| crystal | symmetry | theory | energy separation between the two highest valence bands [eV] |
|---|---|---|---|
| Ba4(CN2)N2 | Pnma | r2SCAN meta-GGA | 0.00 |
| AlBrTe | C2/m | r²SCAN+rVV10 | 0.02 |
| S₄SiZn₂ | I-42m | r2SCAN meta-GGA | 0.56 |
| SrCaZnBi2 | Cmc21 | r²SCAN+rVV10 | 0.06 |